DFT results

When a Pca2_1 Hf$_{0.5}$Zr$_{0.5}$O$_2$(111) ferroelectric capacitor with Rh(111) electrodes under short-circuit boundary conditions (6 cation planes thick, ordered alloy, fcc Rh strained to fit the film, abrupt single-domain model, polarization counted from cubic fluorite, with 1/2 O removed for each outermost cation at its top interface, polarized toward the top interface, at the interface that the polarization points toward) is calculated with r2SCAN+rVV10 (remark: not checked against measurements), the N$_{contacts}$/A for O(film)–Rh(electrode) is 2.2 per nm², the smallest interatomic separation between film-side O and electrode-side Rh is 2.16 Å, the average O–Rh contact length (O in the film, Rh in the electrode) is 2.16 Å, the N$_{contacts}$/A for Hf(film)–Rh(electrode) is 19.9 per nm², the smallest interatomic separation between film-side Hf and electrode-side Rh is 2.56 Å and the average Hf–Rh contact length (Hf in the film, Rh in the electrode) is 3.18 Å.